First-principles data

* TlNpBr6 (space group R-3): r²SCAN+rVV10 shifted to the HSE06 gap refractive index n (λ → ∞) 2.25, ε∞ 5.05, refractive index at 589 nm 2.32, long-wavelength birefringence 0.032, refractive-index anisotropy at 589 nm 0.177, direct-transition absorption onset at α = 1 × 10⁴ cm⁻¹ 1.51 eV
* Sr2AcSbO6 (space group P21/c): DFT-r2SCAN ΔE_hull 15 meV per atom, cohesive energy (E_coh) 5.48 eV/atom, calculated density 6.59 g/cc, energy of formation including the spin-orbit interaction -2.802 eV/atom
* monoclinic MgMn2Fe2P4O16 (space group #6): DFT-HSE06 calculated bandgap 0.1 eV
* tetragonal ZnAuZr2 (space group #123): DFT-r2SCAN per-atom electron population of the occupied Zr(4d) states 3.3, centroid of the occupied Zr 4d PDOS (EF = 0) -1.72 eV, per-atom electron population of the occupied Au(5d) states 9.6, centroid of the occupied Au 5d PDOS (EF = 0) -5.14 eV, per-atom electron population of the occupied Zn(3d) states 9.9, centroid of the occupied Zn 3d PDOS (EF = 0) -7.04 eV